DFT results

- silver hexafluorophosphate [No. 148]: r2SCAN rigidity modulus 7.4 GPa, E 19.7 GPa, Poisson ratio 0.33, crystal density 4.09 g/cm³, inverse volume compressibility 19.8 GPa, Ranganathan–Ostoja-Starzewski anisotropy index 8.2
- F1 La2 N1 Se1 [No. 12]: r2SCAN elastic modulus c46 1.6 GPa
- Ge1 Mn1 Mo1 Rh1 [No. 216]: r2SCAN average Bader volume of Mo 15.1 Å3, average Bader volume of Mn 10.5 Å3, average Bader volume of Rh 16.6 Å3, average Bader volume of Ge 13.9 Å3
- As4 Hf1 Ni4 Ti2 [No. 6]: r2SCAN elastic modulus c44 84.4 GPa, elastic modulus c55 71.0 GPa, elastic modulus c66 76.8 GPa, elastic modulus c15 4.4 GPa, elastic modulus c25 2.8 GPa, elastic modulus c35 8.1 GPa